Relaxed structures from a DFT study of interstitial H near the interface of amorphous Al2O3 on β-Ga2O3(-201)

They can include metastable forms and reference structures, such as a clean host or a free molecule. Learned potentials proposed many of the starting structures, and made any amorphous part.

A periodic cell (Al96Ga120HO324, charge +1), relaxed in HSE06:
541
Lattice="10.9108 10.5813 0 -10.2616 10.5813 0 0 0 25.3893" pbc="T T T"
Al 0.447 9.936 0.016
Al 0.779 20.524 0.035
Ga -4.64 8.682 0.125
Ga 5.964 8.694 0.116
Ga 3.664 6.667 0.216
Ga 3.982 17.239 0.233
Ga -0.402 12.832 0.349
Ga -0.72 2.261 0.352
Ga -2.455 10.732 0.413
Ga 8.156 10.733 0.428
Ga 1.997 14.817 0.448
Ga 1.683 4.231 0.455
O 3.369 4.863 0.811
O -5.157 6.943 0.778
O 5.437 6.952 0.763
O 3.686 15.434 0.816
O -2.979 9.068 1
O 7.6 9.083 1.022
O 0.978 2.666 1.081
O 0.397 5.513 1.075
O -5.828 9.96 1.104
O 4.753 9.959 1.1
O -0.683 11.045 1.147
O 1.3 13.238 1.056
O 0.711 16.095 1.069
O -2.201 6.133 1.17
O 9.913 11.054 1.177
O -6.383 12.495 1.245
O 4.197 12.492 1.239
O -4.067 14.606 1.163
O 6.52 14.599 1.163
O -1.878 16.717 1.165
O 2.598 7.699 1.282
O -0.108 8.496 1.302
O -8.746 10.431 1.325
O 1.832 10.429 1.306
O -3.615 12.026 1.252
O 6.967 12.02 1.26
O 2.924 18.279 1.298
O 0.218 19.079 1.319
O -1.778 3.393 1.418
O -1.468 13.968 1.393
Ga -4.146 5.888 2.019
Ga -3.821 16.479 2.009
Ga 4.653 14.345 2.086
Ga -5.93 14.352 2.083
Ga 1.031 7.192 2.248
Ga -1.906 8.028 2.183
Ga -7.381 9.282 2.171
Ga 3.204 9.28 2.161
Ga -8.197 12.186 2.239
Ga 2.389 12.184 2.229
Ga -1.58 18.616 2.186
Ga 1.353 17.78 2.262
Ga -5.206 11.383 2.425
Ga 5.382 11.379 2.418
Ga -1.22 4.951 2.494
Ga -3.002 13.488 2.484
Ga 7.585 13.486 2.483
Ga -0.894 15.534 2.475
Ga 0.248 10.111 2.616
Ga 0.573 20.697 2.634
O 2.751 3.223 3.149
O 4.928 5.322 3.112
O -3.483 7.372 3.136
O 7.105 7.37 3.137
O 3.066 13.801 3.144
O 5.246 15.899 3.115
O -0.699 6.722 3.262
O -6.953 10.972 3.303
O 3.628 10.97 3.296
O -4.762 13.109 3.336
O 5.819 13.109 3.335
O -0.375 17.301 3.263
O -2.932 4.641 3.366
O 2.069 6.034 3.427
O -6.305 8.19 3.419
O 4.281 8.19 3.412
O 1.475 8.837 3.404
O -1.343 9.461 3.431
O 9.242 9.46 3.446
O -2.598 15.218 3.361
O 2.391 16.614 3.431
O 1.8 19.42 3.418
O 0.613 1.085 3.484
O -4.134 10.257 3.499
O 6.447 10.259 3.506
O 0.931 11.664 3.465
O -0.071 3.931 3.573
O -1.942 12.348 3.592
O 8.641 12.351 3.601
O 0.252 14.508 3.557
Ga 3.778 6.501 3.957
Ga -4.608 8.541 4.015
Ga 5.978 8.54 4.012
Ga 4.1 17.081 3.962
Ga 1.652 4.364 4.071
Ga 1.971 14.943 4.069
Ga -0.587 2.269 4.155
Ga -2.476 10.689 4.155
Ga 8.107 10.69 4.16
Ga -0.262 12.849 4.15
Ga -0.826 6.878 5.139
Ga -0.501 17.459 5.139
Ga -3.024 4.764 5.218
Ga 1.384 8.952 5.248
Ga -7.064 11.099 5.165
Ga 3.523 11.097 5.158
Ga -4.878 13.225 5.199
Ga 5.706 13.225 5.198
Ga -2.695 15.345 5.212
Ga 1.709 19.534 5.26
O -1.317 5.203 5.724
O 0.857 7.275 5.735
O -7.514 9.428 5.75
O 3.072 9.426 5.742
O -5.361 11.535 5.711
O 5.223 11.536 5.711
O -3.181 13.659 5.747
O -0.99 15.783 5.723
O 1.181 17.856 5.74
O 7.402 13.659 5.751
O 1.502 4.484 5.935
O 3.675 6.6 5.863
O -4.717 8.706 5.897
O 5.869 8.703 5.895
O 1.823 15.063 5.933
O 3.997 17.183 5.867
O -0.711 2.387 6.002
O -4.17 5.957 5.959
O -1.97 8.051 5.955
O 0.214 10.161 5.988
O -2.57 10.836 5.995
O 8.015 10.836 6
O -8.192 12.29 5.977
O 2.393 12.289 5.969
O -0.385 12.968 5.996
O -6.028 14.416 5.952
O 4.556 14.417 5.951
O -3.841 16.536 5.957
O -1.643 18.631 5.959
O 0.538 20.743 5.997
Ga 4.858 5.381 6.945
Ga 4.104 8.349 6.939
Ga -6.484 8.351 6.946
Ga 5.18 15.962 6.948
Ga 0.507 1.134 6.992
Ga 2.684 3.251 6.977
Ga -0.294 4.141 6.991
Ga 1.905 6.231 6.957
Ga -3.529 7.489 6.961
Ga 7.059 7.488 6.96
Ga -1.349 9.587 6.987
Ga 9.237 9.586 6.993
Ga -4.327 10.482 6.976
Ga 6.26 10.482 6.976
Ga 0.833 11.714 6.985
Ga -2.152 12.608 7.016
Ga 8.433 12.608 7.02
Ga 3.008 13.831 6.974
Ga 0.032 14.723 6.99
Ga 2.228 16.813 6.961
O 2.528 7.783 7.945
O 0.921 2.903 7.998
O -1.857 3.578 8.007
O 3.11 5.025 7.988
O 0.349 5.664 7.995
O -5.306 7.128 7.98
O 5.282 7.126 7.976
O -3.124 9.231 7.992
O 7.462 9.229 7.993
O -5.87 9.896 7.973
O 4.715 9.894 7.967
O -0.943 11.36 8.004
O 9.643 11.36 8.01
O -3.715 12.029 7.998
O 6.868 12.03 7.999
O 1.246 13.483 7.995
O -1.53 14.157 8.007
O 3.433 15.607 7.99
O 0.674 16.243 7.999
O 2.851 18.365 7.952
O -2.497 6.425 8.22
O -0.311 8.523 8.222
O -8.715 10.644 8.225
O 1.872 10.645 8.219
O -6.533 12.771 8.213
O 4.051 12.771 8.21
O -4.363 14.901 8.215
O 6.221 14.902 8.216
O -2.17 17.005 8.22
O 0.015 19.103 8.229
Ga -3.008 4.764 8.805
Ga -0.804 6.849 8.791
Ga 1.387 8.96 8.768
Ga -7.018 11.088 8.764
Ga 3.569 11.087 8.759
Ga -4.854 13.228 8.789
Ga 5.731 13.228 8.79
Ga -2.681 15.344 8.804
Ga -0.478 17.429 8.797
Ga 1.712 19.542 8.779
Ga -5.403 7.248 9.847
Ga 5.188 7.246 9.843
Ga 0.803 3.037 9.858
Ga 2.995 5.146 9.857
Ga -3.225 9.357 9.855
Ga 7.365 9.354 9.857
Ga -1.052 11.485 9.86
Ga 9.536 11.483 9.867
Ga 1.128 13.62 9.855
Ga 3.318 15.728 9.861
O 0.321 1.352 10.41
O 2.503 3.465 10.403
O 4.686 5.581 10.431
O -3.714 7.681 10.425
O 6.876 7.678 10.423
O -1.537 9.805 10.415
O 9.053 9.801 10.418
O 0.643 11.935 10.407
O 2.827 14.046 10.404
O 5.009 16.163 10.433
O -0.355 4.229 10.638
O -6.565 8.43 10.63
O 4.024 8.429 10.621
O 1.271 9.083 10.629
O -4.383 10.56 10.623
O 6.206 10.561 10.616
O -7.126 11.212 10.627
O 3.461 11.211 10.621
O -2.206 12.682 10.644
O 8.38 12.683 10.641
O -0.028 14.81 10.641
O 1.598 19.665 10.641
O -3.101 4.887 10.673
O 1.844 6.33 10.668
O -0.905 6.983 10.658
O -4.953 13.346 10.655
O 5.633 13.346 10.654
O -2.774 15.467 10.673
O 2.17 16.912 10.677
O -0.578 17.562 10.665
Ga -5.935 9.978 11.623
Ga 4.657 9.977 11.617
Ga -8.895 10.857 11.634
Ga 1.693 10.855 11.621
Ga -3.77 12.104 11.642
Ga 6.82 12.102 11.642
Ga -1.907 3.65 11.656
Ga 0.272 5.758 11.68
Ga -2.684 6.626 11.709
Ga 2.471 7.866 11.655
Ga -0.488 8.729 11.659
Ga -6.719 12.99 11.661
Ga 3.87 12.988 11.66
Ga -1.583 14.234 11.655
Ga -4.552 15.108 11.707
Ga 6.036 15.107 11.709
Ga 0.597 16.34 11.687
Ga -2.358 17.207 11.714
Ga 2.793 18.449 11.669
Ga -0.163 19.313 11.671
O 0.129 10.286 12.619
O -8.267 12.392 12.635
O 2.319 12.388 12.631
O 0.453 20.869 12.626
O -4.253 6.068 12.702
O -2.052 8.176 12.657
O -7.692 9.612 12.679
O 2.887 9.608 12.662
O -5.52 11.755 12.714
O 5.069 11.751 12.71
O -3.322 13.879 12.739
O 7.265 13.878 12.736
O -6.125 14.539 12.66
O 4.461 14.538 12.658
O -3.929 16.647 12.7
O -1.726 18.755 12.661
O -0.864 2.581 12.842
O -1.456 5.416 12.772
O 0.693 7.534 12.778
O -4.903 8.916 12.849
O 5.691 8.913 12.839
O -2.737 11.031 12.849
O 7.854 11.028 12.844
O -0.542 13.165 12.843
O -1.132 15.991 12.782
O 1.022 18.118 12.792
O 1.306 4.678 12.858
O 1.631 15.259 12.862
O 3.473 6.844 12.951
O 3.799 17.425 12.961
Ga -1.033 11.482 13.331
Ga 9.553 11.482 13.35
Ga 0.831 3 13.393
Ga -3.214 9.35 13.403
Ga 7.377 9.351 13.411
Ga 1.156 13.58 13.383
Ga 2.976 5.149 13.453
Ga -5.414 7.269 13.467
Ga 5.172 7.269 13.459
Ga 3.302 15.728 13.454
Al -7.767 9.735 14.448
Al 2.81 9.727 14.427
Al -5.586 11.803 14.509
Al 5.013 11.788 14.51
Al -3.367 13.964 14.531
Al 7.228 13.955 14.531
Al -1.43 5.489 14.591
Al 0.575 7.637 14.586
Al -1.105 16.065 14.604
Al 0.904 18.223 14.605
O 4.461 10.154 14.941
O -6.11 10.169 14.973
O -3.957 12.34 15.003
O 6.637 12.336 15.001
O -2.03 3.874 15.077
O 0.202 5.975 15.116
O 2.174 8.234 15.147
O 1.637 10.818 15.146
O -1.709 14.442 15.1
O 0.53 16.555 15.124
O 0.75 2.91 15.222
O -8.945 10.824 15.152
O -1.165 11.555 15.177
O 9.426 11.559 15.189
O 1.073 13.477 15.213
O -4.582 15.108 15.217
O 6.009 15.104 15.21
O 2.508 18.821 15.167
O 2.889 5.046 15.263
O -2.551 6.674 15.32
O -5.218 7.374 15.315
O 5.356 7.371 15.305
O -3.307 9.497 15.252
O 7.282 9.485 15.255
O 3.872 12.889 15.35
O 3.218 15.621 15.263
O -2.229 17.247 15.324
O -0.582 8.75 15.393
O -6.722 12.892 15.363
O -0.257 19.334 15.408
Al -4.132 6.058 15.909
Al -3.811 16.652 15.92
Al -8.394 12.294 16.014
Al 2.212 12.295 15.981
Al -2.909 11.241 16.05
Al 7.654 11.251 16.109
Al -6.195 14.483 16.101
Al 4.403 14.479 16.099
Al -0.929 2.73 16.212
Al -4.993 9.047 16.175
Al 5.584 9.049 16.156
Al -0.057 10.348 16.152
Al 10.518 10.355 16.174
Al -0.595 13.304 16.216
Al 1.371 5.157 16.443
Al -2.104 8.279 16.416
Al 8.474 8.293 16.426
Al 1.709 15.746 16.448
Al 2.353 8.304 16.943
Al 2.682 18.898 16.969
O 0.129 1.373 17.125
O -4.545 10.696 17.138
O 5.987 10.697 17.059
O 0.437 11.943 17.12
O -2.297 12.785 17.1
O 8.312 12.838 17.067
O -0.094 4.176 17.187
O 3.957 9.044 17.249
O -1.835 10.19 17.221
O 8.732 10.202 17.237
O 0.245 14.744 17.186
O -3.807 8.087 17.346
O 6.758 8.069 17.335
O -6.609 9.048 17.261
O 2.66 4.181 17.427
O -3.654 5.259 17.396
O 1.516 6.787 17.35
O 1.059 9.451 17.445
O 2.997 14.767 17.43
O -3.323 15.821 17.394
O 1.845 17.371 17.351
O -7.637 11.608 17.549
O 2.954 11.617 17.527
O 1.38 20.039 17.459
O -1.265 7.194 17.706
O -5.168 14.107 17.674
O 5.431 14.103 17.666
O -0.945 17.772 17.709
Al -6.15 10.717 17.921
Al 4.439 10.713 17.902
Al -3.297 13.993 18.078
Al 7.308 13.985 18.081
Al 1.442 11.006 18.241
Al -9.168 11.007 18.287
Al -2.377 5.953 18.363
Al -2.05 16.528 18.362
Al 3.806 4.125 18.728
Al 0.327 7.429 18.686
Al -2.594 11.11 18.669
Al 4.153 14.705 18.724
Al 0.659 18.011 18.687
Al 8.116 11.115 18.813
Al -0.372 4.114 18.915
Al -0.03 14.701 18.914
O -2.123 4.266 18.978
O -1.787 14.829 18.971
Al -3.944 8.278 19.113
Al 6.624 8.269 19.105
O -3.664 12.515 19.195
O 6.949 12.497 19.162
O 0.102 5.762 19.564
O 2.074 7.919 19.635
O 0.443 16.337 19.559
O 2.442 18.501 19.629
O 4.151 5.57 19.669
O -3.085 6.823 19.733
O -5.645 8.348 19.717
O 4.912 8.346 19.703
O -2.99 9.649 19.69
O 7.54 9.629 19.702
O -5.898 11.025 19.674
O 4.677 11.028 19.655
O 4.501 16.149 19.668
O -2.79 17.382 19.718
O 0.447 2.887 19.869
O -0.325 8.627 19.911
O 1.384 10.78 19.916
O 9.454 11.265 19.898
O -1.272 11.599 19.878
O 0.801 13.486 19.884
O 0.045 19.168 19.922
O -9.104 10.766 19.959
O -6.794 13.53 20.005
O 3.813 13.532 20.003
Al 3.592 7.188 20.113
Al 3.941 17.764 20.116
Al -5.089 12.663 20.294
Al 5.545 12.651 20.278
H -1.823 12.207 20.399
Al 1.919 3.074 20.828
Al 1.204 9.11 20.831
Al -6.182 9.713 20.801
Al 4.408 9.718 20.787
Al 2.281 13.694 20.833
Al 1.553 19.692 20.85
Al -0.074 1.275 20.906
Al -1.591 9.498 20.944
Al 9.055 9.606 20.864
Al 0.341 11.903 20.942
O -4.472 14.309 20.985
O 6.131 14.301 20.977
Al 5.007 5.31 21.347
Al 0.31 5.814 21.312
Al 5.34 15.875 21.346
Al 0.637 16.42 21.308
Al -2.617 6.463 21.407
Al -2.292 17.085 21.394
O 1.652 4.666 21.677
O 2.883 9.459 21.741
O 1.983 15.263 21.683
O -1.358 5.226 21.848
O -6.502 6.865 21.802
O 4.074 6.881 21.795
O -7.675 9.433 21.774
O -1.037 15.826 21.833
O -0.056 10.28 21.854
O -1.621 18.612 21.918
O 0.332 20.821 21.92
O 1.558 1.832 21.963
O 0.86 7.336 21.997
O -1.97 8.005 21.967
O -4.882 12.068 21.984
O 5.722 12.054 21.971
O 1.888 12.424 21.954
O 1.223 17.914 22.009
O -4.195 6.235 22.08
O 6.389 6.25 22.072
O -5.041 9.32 22.08
O 5.518 9.328 22.084
O -1.106 2.201 22.244
O -0.809 12.808 22.205
O 8.136 10.531 22.332
O -2.472 10.575 22.274
O 4.273 4.424 22.776
Al -5.12 7.646 22.828
Al 5.468 7.655 22.824
Al 6.475 10.649 22.751
Al -4.128 10.661 22.754
Al -4.675 13.73 22.777
Al 5.922 13.712 22.766
O 4.596 14.983 22.763
Al -1.71 3.719 22.914
Al -1.39 14.343 22.908
Al 2.63 4.76 23.181
Al -1.038 11.24 23.215
Al 9.581 11.22 23.22
Al 2.965 15.358 23.183
O -3.407 3.693 23.499
Al 3.091 9.417 23.541
O -3.083 14.285 23.498
Al -7.493 9.418 23.565
Al 1.723 1.723 23.686
Al 0.963 7.37 23.733
Al -1.982 8.251 23.731
Al 2.052 12.311 23.691
Al 1.291 17.962 23.74
Al -1.646 18.888 23.665
O -3.694 7.954 23.998
O 6.905 7.979 23.979
O -7.215 11.12 24.107
O 3.361 11.118 24.096
O 2.364 14.001 24.146
O 2.043 3.411 24.157
O 2.182 6.144 24.205
O -6.327 8.172 24.187
O 4.247 8.166 24.174
O 1.507 8.96 24.237
O 2.514 16.73 24.222
O -0.409 17.629 24.239
O -0.73 7.022 24.256
O 0.538 11.61 24.325
O 1.843 19.539 24.27
O 0.228 1.028 24.363
O -0.848 4.134 24.418
O -1.188 9.72 24.366
O 9.411 9.729 24.407
O -4.999 13.002 24.415
O 5.581 12.994 24.408
O -0.524 14.74 24.405
O -4.393 10.502 24.503
O 6.175 10.498 24.499
O -2.014 12.243 24.656
O 8.575 12.251 24.685
Al 4.801 11.548 25.149
Al -5.781 11.555 25.155
Al 7.127 13.45 25.155
Al -3.453 13.462 25.159
Al -1.007 5.636 25.317
Al -0.686 16.248 25.3
